Simulation summary

ordered Ga0.5Al0.5N [#156]
functional: revTPSS
harmonic average of the effective mass of holes over crystal directions: 0.589 m₀